First-principles data

AsS<sub>2</sub> (P2<sub>1</sub>) | LDA (remark: doubtful: it includes the strain energy of another functional's geometry) | enthalpy of formation -0.2 eV/atom
CsRb<sub>4</sub>Br<sub>5</sub> (Immm) | vdW-DF-cx (remark: doubtful: it includes the strain energy of another functional's geometry) | enthalpy of formation -2.0 eV/atom
Ba2Mg2AlGa (Imma) | LDA (remark: doubtful: it includes the strain energy of another functional's geometry) | enthalpy of formation -0.2 eV/atom
Ca3Pd2Ag (P4/mmm) | BEEF-vdW (remark: doubtful: it includes the strain energy of another functional's geometry) | enthalpy of formation -0.6 eV/atom
LuY2Fe6Co3 (R-3m) | N12 (remark: doubtful: it includes the strain energy of another functional's geometry) | enthalpy of formation -0.1 eV/atom
ScAgGa (P-6m2) | HSE06 | enthalpy of formation -0.5 eV/atom
Ti<sub>2</sub>NbC<sub>2</sub>N (I4mm) | PET-OMat-S (machine-learned potential) | enthalpy of formation -1.1 eV/atom
Sc<sub>2</sub>Pt<sub>4</sub>AlGe (Amm2) | HSE06 (remark: doubtful: it includes the strain energy of another functional's geometry) | enthalpy of formation -1.3 eV/atom